Computed values

formula	symmetry	case	theory	result	measured
Ru2VO6	No. 14	-	r2SCAN+U	calculated density 6.26 g/cm3; formation energy ΔEcp relative to the most competing phases 10 meV per atom; total density of states (TDOS) at EF 0.33 per eV per atom	-
Mn2Rh3O8H	No. 166	-	r2SCAN	calculated density 6.49 g/cm3; formation energy ΔEcp relative to the most competing phases 37 meV per atom; cohesion energy 4.75 eV atom⁻¹	-
Hg5W18O54	No. 189	-	r2SCAN	calculated density 7.88 g/cm3; formation energy ΔEcp relative to the most competing phases 13 meV per atom; cohesion energy 6.03 eV atom⁻¹; total density of states (TDOS) at EF 0.07 per eV per atom	-
Cr2Ru2O11	No. 166	-	r2SCAN+U+rVV10	calculated density 4.06 g/cm3	-
Y3NiO6	No. 36	-	r2SCAN+U	calculated density 5.30 g/cm3; formation energy ΔEcp relative to the most competing phases 64 meV per atom	-
TiNiGe	No. 62	NSP calculation	r2SCAN	calculated density 7.24 g/cm3; cohesion energy 5.11 eV atom⁻¹; total density of states (TDOS) at EF 0.118 per eV per atom	TiNiGe (NiTiSi type, Pnma): density = 7.11 g/cm³ (293 K, X-ray density, X-ray diffraction)
Sr2SnWO6	Cmc21	-	r2SCAN	calculated density 5.18 g/cm3; formation energy ΔEcp relative to the most competing phases 131 meV per atom; cohesion energy 5.73 eV atom⁻¹	-
L21 Ni2VAl	-	-	r2SCAN	calculated density 6.83 g/cm3; formation energy ΔEcp relative to the most competing phases 40 meV per atom; cohesion energy 4.79 eV atom⁻¹; total density of states (TDOS) at EF 0.76 per eV per atom	-
Tl5PbSi3	Cmce	-	r2SCAN	calculated density 8.99 g/cm3; formation energy ΔEcp relative to the most competing phases 41 meV per atom; cohesion energy 2.99 eV atom⁻¹; total density of states (TDOS) at EF 0.32 per eV per atom	-
CoPt	No. 194	-	r2SCAN	calculated density 15.71 g/cm3; formation energy ΔEcp relative to the most competing phases 101 meV per atom; cohesion energy 5.24 eV atom⁻¹; total density of states (TDOS) at EF 0.96 per eV per atom	CoPt (P4/mmm): density = 15.5 g/cm³
CoCO3F	No. 2	-	r2SCAN+U+rVV10	calculated density 3.36 g/cm3; formation energy ΔEcp relative to the most competing phases 24 meV per atom	-
Cs2Au2CdBi2	No. 12	-	r2SCAN	calculated density 6.25 g/cm3; formation energy ΔEcp relative to the most competing phases 39 meV per atom; cohesion energy 2.34 eV atom⁻¹	-